DFT results

PET-OMAD-S (machine-learned potential) predicts that the (110) zinc-blende ZnTe surface (t$_{film}$ = 4.3 Å) has a surface formation energy of 0.3 J/m2. In experiments on it, the surface energy is 0.56 J/m² ((110) face, fracture energy, fracture experiments).